With HSE06 hybrid DFT, we obtain for indium orthoarsenate (Cmmm, no. 65) a theoretical minimum direct band gap of 1.942 eV.